First-principles data

[WC] Cd3Hg2Zn3S8 in P3m1, neutral Zn_Hg (site 2 of 2), relative to the pure elements, supercell of 48 atoms (remark: doubtful: it includes the strain energy of another functional's geometry): defect formation enthalpy ΔH_f = -1.20 eV
[mBEEF] Sc5HfZn6 in Cmmm, (010) surface, film thickness 20.9 Å (remark: doubtful: it includes the strain energy of another functional's geometry): surface energy per unit area = 1.42 J/m²
[r2SCAN meta-GGA] RhNiSiGe3 in Cm: volume per atom = 15.6 Å^3/atom
[PET-OMAD-S (machine-learned potential)] Zr2InGa2 in P4/mbm: C44 = 86.65 GPa, Hill-averaged Poisson ratio = 0.270